Calculated properties

[r2SCAN+rVV10] PuHI2 (R3m): modulus of elasticity in shear = 16.2 GPa, elastic modulus (E) = 40.0 GPa, transverse contraction ratio = 0.24, calculated density = 7.46 g/cm^3, bulk modulus B = 22.6 GPa, universal anisotropy index A^U = 3.0
[DFT-r2SCAN] orthorhombic Sr₃Pd₃Al₈ (Immm, orthorhombic): modulus of elasticity in shear = 37.5 GPa, elastic modulus (E) = 89.7 GPa, transverse contraction ratio = 0.20, calculated density = 4.42 g/cm^3, bulk modulus B = 39.8 GPa, universal anisotropy index A^U = 1.7